Simulation summary

Within r²SCAN, WRuSi (Pnma) is found to have a volume per atom of 14 Å3/atom.

a (111)-oriented L12 Fe3Al surface (Pm-3m, cubic) was studied in r²SCAN, where its γ_surf equals 2.2 J m⁻².